transition-state theory on HSE06-D3(BJ)//r²SCAN+rVV10 predicts that the reaction O-H* + Hf(NMe2)4 → O-Hf(NMe2)3* + HNMe2 (Hf(NMe2)4 = tetrakis(dimethylamido)hafnium) at a full inhibitor layer of 1,2,4-triazole (bound by triazole + OH* → C2H2N3* + H2O; 4.2 per nm²), less one molecule per cell, on amorphous HfO<sub>2</sub> with 6.7 OH/nm² (1.19 nm² cell, gas at 10 Pa) (remark: not checked against measurements; from a constrained structure, not a true saddle; one patch of a glass that a learned potential made; the top may be a constrained point on the way into the layer; with estimated vibrations) has an Arrhenius activation energy at 250 °C, relative to the adsorbed state of 0.57 eV, a log10 of the first-order rate constant for reaction of the adsorbed species, in s⁻¹, at 250 °C of 7.6, a log10 of the back-reaction rate constant in s⁻¹ at 250 °C of 3.5 and a log10 of the reaction probability per impingement at T = 250 °C of -7.4. transition-state theory on r²SCAN+rVV10 predicts that the reaction Ta(NMe2)5 → C10H29N5Ta* + H* (by C-H scission; Ta(NMe2)5 = pentakis(dimethylamido)tantalum) at a full inhibitor layer of butanethiol (bound by BuSH → C4H9S* + ½ H2; 5.7 per nm²), less one molecule per cell, on Ru (0001), bare (1.57 nm² cell, gas at 10 Pa) (remark: not checked against measurements; from a constrained structure, not a true saddle; with estimated vibrations) has an Arrhenius activation energy at 250 °C, relative to the adsorbed state of 3.99 eV, a log₁₀ of the Arrhenius prefactor for the surface reaction starting from the adsorbed state, in s⁻¹, at 250 °C of 9.6, a log10 of the first-order rate constant for reaction of the adsorbed species, in s⁻¹, at 250 °C of -28.9 and a log10 of the reaction probability per impingement at T = 250 °C of -42.9. transition-state theory on ωB97M-V//r²SCAN+rVV10 gives the reaction O-H* + MoO2Br2 → O-MoO2Br* + HBr at a full inhibitor layer of acetic acid (bound by AcOH + OH* → C2H3O2* + H2O; 3.4 per nm²), less one molecule per cell, on amorphous SiO<sub>2</sub> with 4.1 OH/nm² (1.45 nm² cell, gas at 10 Pa) (remark: not checked against measurements; one patch of a glass that a learned potential made; the slab has a lower form; with estimated vibrations) an Arrhenius activation energy at 400 °C, relative to the adsorbed state of 1.02 eV, a log10 of the first-order rate constant for reaction of the adsorbed species, in s⁻¹, at 400 °C of 5.6, a log10 of the back-reaction rate constant in s⁻¹ at 400 °C of 9.0, an Arrhenius-form activation energy for release of the gaseous product from the surface at 400 °C of 0.24 eV, a common logarithm of k<sub>des</sub> in s⁻¹ for the volatile product at 400 °C of 12.9 and a log10 of the reaction probability per impingement at T = 400 °C of -5.5. transition-state theory on ωB97M-V//r²SCAN+rVV10 predicts that the reaction [C4H10O3P]H* + HfCl4 → [C4H10O3P]HfCl3* + HCl at a full inhibitor layer of butylphosphonic acid (bound by BuPO3H2 + OH* → PC4H10O3* + H2O; 3.4 per nm²), less one molecule per cell, on amorphous TiO<sub>2</sub> with 4.1 OH/nm² (1.46 nm² cell, gas at 10 Pa) (remark: not checked against measurements; an unconfirmed saddle; one patch of a glass that a learned potential made; the reference layer relaxed to a lower form; with estimated vibrations) has an Arrhenius activation energy at 250 °C, relative to the adsorbed state of 0.73 eV, a log10 of the first-order rate constant for reaction of the adsorbed species, in s⁻¹, at 250 °C of 6.1, a log10 of the back-reaction rate constant in s⁻¹ at 250 °C of 11.3 and a log10 of the reaction probability per impingement at T = 250 °C of 0.0. transition-state theory on optB88-vdW//r²SCAN+rVV10 gives the reaction [C4H10O3P]* + Mo(CO)6 → [C4H10O3P]Mo(CO)5* + CO at a full inhibitor layer of butylphosphonic acid (bound by BuPO3H2 → PC4H10O3* + ½ H2; 5.9 per nm²), less one molecule per cell, on Mo (110), bare (1.54 nm² cell, gas at 10 Pa) (remark: not checked against measurements; from a constrained structure, not a true saddle; the reference layer relaxed to a lower form; with estimated vibrations) an Arrhenius activation energy at 250 °C, relative to the adsorbed state of 5.80 eV, a log10 of the first-order rate constant for reaction of the adsorbed species, in s⁻¹, at 250 °C of -46.9 and a log10 of the reaction probability per impingement at T = 250 °C of -58.8. transition-state theory on r²SCAN+rVV10 gives the reaction O-H* + MoO2Cl2 → O-MoO2Cl* + HCl at a full inhibitor layer of 1,3-diisopropylimidazol-2-ylidene (bound by IiPr → IiPr*; 0.9 per nm²) on amorphous Al2O3 with 7.2 OH per nm² (1.11 nm² cell, gas at 10 Pa) (remark: not checked against measurements; one patch of a glass that a learned potential made; the slab has a lower form; with estimated vibrations) an Arrhenius activation energy at 400 °C, relative to the adsorbed state of 0.75 eV, a log₁₀ of the Arrhenius prefactor for the surface reaction starting from the adsorbed state, in s⁻¹, at 400 °C of 13.2, a log10 of the first-order rate constant for reaction of the adsorbed species, in s⁻¹, at 400 °C of 7.6, a log10 of the back-reaction rate constant in s⁻¹ at 400 °C of 7.6, an Arrhenius-form activation energy for release of the gaseous product from the surface at 400 °C of 0.70 eV and a log10 A (s⁻¹) for desorption of the gaseous product at 400 °C of 15.2. transition-state theory on r²SCAN+rVV10 gives the reaction [C4H9O3P]H* + Hf(NEtMe)4 → [C4H9O3P]Hf(NEtMe)3* + HNEtMe (Hf(NEtMe)4 = tetrakis(ethylmethylamido)hafnium) at a full inhibitor layer of butylphosphonic acid (bound by BuPO3H2 → PC4H10O3* + ½ H2; 5.4 per nm²), less one molecule per cell, on bare Cu(111) (1.48 nm² cell, gas at 10 Pa) (remark: not checked against measurements; an unconfirmed saddle; the reference layer relaxed to a lower form; with estimated vibrations) an Arrhenius activation energy at 250 °C, relative to the adsorbed state of 1.44 eV, a log₁₀ of the Arrhenius prefactor for the surface reaction starting from the adsorbed state, in s⁻¹, at 250 °C of 10.9, a log10 of the first-order rate constant for reaction of the adsorbed species, in s⁻¹, at 250 °C of -3.0 and a log10 of the reaction probability per impingement at T = 250 °C of -18.5. transition-state theory on rev-vdW-DF2//r²SCAN+rVV10 gives the reaction [C4H10O3P]H* + Hf(MeCp)2Me(OMe) → [C4H10O3P]Hf(MeCp)2(OMe)* + CH4 (Hf(MeCp)2Me(OMe) = methoxo(methyl)bis(methylcyclopentadienyl)hafnium) at a full inhibitor layer of butylphosphonic acid (bound by BuPO3H2 → PC4H10O3* + ½ H2; 5.4 per nm²) on W (110), bare (1.48 nm² cell, gas at 10 Pa) (remark: not checked against measurements; from a constrained structure, not a true saddle; with estimated vibrations) an Arrhenius activation energy at 250 °C, relative to the adsorbed state of 5.18 eV, a log10 of the first-order rate constant for reaction of the adsorbed species, in s⁻¹, at 250 °C of -40.2 and a log10 of the reaction probability per impingement at T = 250 °C of -54.7. transition-state theory on r²SCAN+rVV10 predicts that the reaction O-H* + Hf(OtBu)4 → O-Hf(OtBu)3* + tBuOH (Hf(OtBu)4 = tetrakis(tert-butoxo)hafnium) on amorphous Ta<sub>2</sub>O<sub>5</sub> with 4.7 OH/nm² (1.27 nm² cell, gas at 10 Pa) (remark: this method missed its lab check on sticking probabilities; a higher saddle may lie on the way; a lower path may exist; crowded by its periodic images; one patch of a glass that a learned potential made; the slab has a lower form) has an Arrhenius activation energy at 250 °C, relative to the adsorbed state of 0.08 eV, a log₁₀ of the Arrhenius prefactor for the surface reaction starting from the adsorbed state, in s⁻¹, at 250 °C of 11.8, a log10 of the first-order rate constant for reaction of the adsorbed species, in s⁻¹, at 250 °C of 11.1, a log10 of the back-reaction rate constant in s⁻¹ at 250 °C of 12.8 and a log10 of the reaction probability per impingement at T = 250 °C of 0.0. transition-state theory on r²SCAN+rVV10 predicts that the reaction C2H3O2* + H2O → AcOH + OH* at a full inhibitor layer of acetic acid (bound by AcOH + OH* → C2H3O2* + H2O; 3.4 per nm²) on OH-terminated a-WO<sub>3</sub> (4.1 OH/nm²) as a model for tungsten native oxide (1.46 nm² cell, gas at 10 Pa) (remark: this method missed its lab check on layers' densities and losses; a higher saddle may lie on the way; one patch of a glass that a learned potential made; other bonds change too) has an Arrhenius activation energy at 250 °C, relative to the adsorbed state of 1.72 eV, a log₁₀ of the Arrhenius prefactor for the surface reaction starting from the adsorbed state, in s⁻¹, at 250 °C of 12.7, a log10 of the first-order rate constant for reaction of the adsorbed species, in s⁻¹, at 250 °C of -3.9 and a log10 of the back-reaction rate constant in s⁻¹ at 250 °C of -5.8. transition-state theory on optB88-vdW//r²SCAN+rVV10 predicts that the reaction MoO2Cl2 → MoO2Cl* + Cl* at a full inhibitor layer of thiophene (bound by thiophene → C4H3S* + ½ H2; 3.9 per nm²), less one molecule per cell, on pristine TiN(100) (1.78 nm² cell, gas at 10 Pa) (remark: not checked against measurements; its electronic state is in doubt; the inhibitors move aside, over an unknown barrier; with estimated vibrations) has an Arrhenius activation energy at 400 °C, relative to the adsorbed state of 0.81 eV, a log10 of the first-order rate constant for reaction of the adsorbed species, in s⁻¹, at 400 °C of 7.1, a log10 of the back-reaction rate constant in s⁻¹ at 400 °C of 9.5 and a base-10 logarithm of the per-site forward rate in s⁻¹ at 400 °C, assuming no reverse reaction of 4.2. transition-state theory on r²SCAN+rVV10 gives the reaction [CH3O3S]* + Mo(CO)6 → [CH3O3S]Mo(CO)5* + CO at a full inhibitor layer of methanesulfonic acid (bound by MeSO3H + NH2* → CH3SO3* + NH3; 3.4 per nm²), less one molecule per cell, on amorphous Si3N4 with 4.3 NH2 and 4.3 NH per nm² (1.16 nm² cell, gas at 10 Pa) (remark: not checked against measurements; its edge-sharing tetrahedra may be unusually reactive; one patch of a glass that a learned potential made; the slab has a lower form; with estimated vibrations) an Arrhenius activation energy at 250 °C, relative to the adsorbed state of 1.59 eV, a log₁₀ of the Arrhenius prefactor for the surface reaction starting from the adsorbed state, in s⁻¹, at 250 °C of 12.8, a log10 of the first-order rate constant for reaction of the adsorbed species, in s⁻¹, at 250 °C of -2.5, a log10 of the back-reaction rate constant in s⁻¹ at 250 °C of 10.2 and a log10 of the reaction probability per impingement at T = 250 °C of -13.3.